Calculated properties

With r²SCAN, we obtain for C40 CrSi2(10-10) surface (top layer Cr, then 2 Si and, on the other side, top layer 2 Si, then Si) an averaged surface energy E_surf of 2.56 J/m^2 and an average tensile surface stress (τ_11 + τ_22)/2 of 3.2 N/m.
Calculations on the (001) surface of ScHfGe2 (Amm2) (ending in Sc over Ge and, on the other side, ending in Hf over Ge) with r²SCAN yield an averaged surface energy E_surf of 1.29 J/m^2 and an average tensile surface stress (τ_11 + τ_22)/2 of 0.7 N/m.
Calculations on La3Ir2(0001) surface (R-3) (top layer 3 La, then 3 Ir and, on the other side, top layer La, then 3 La) with r²SCAN yield an averaged surface energy E_surf of 0.88 J/m^2 and an average tensile surface stress (τ_11 + τ_22)/2 of 1.1 N/m.
Calculations on Zr2InC MAX phase(10-11) surface (P6_3/mmc) (top layer In, then Zr and C and, on the other side, top layer Zr, then C) with r²SCAN yield an averaged surface energy E_surf of 1.89 J/m^2 and an average tensile surface stress (τ_11 + τ_22)/2 of 1.7 N/m.